We ran RPBE//r2SCAN+rVV10 on the etch step (*Si)2(*SiH)Si(NH2) + HF(g) → (*Si)2SiF(NH2) + *SiH2 (HF breaking the Si-Si dimer bond) on silicon (100)-(2×1) surface whose dimers each carry one NH2 and one H, with NH2 always on the same side of the row (1.18 nm² slab model) (remark: not checked against measurements) and found that its ΔE_ads prior to reaction (< 0 when bound) is -0.50 eV and its reaction energy ΔEr (product relative to isolated reactants) is -0.84 eV.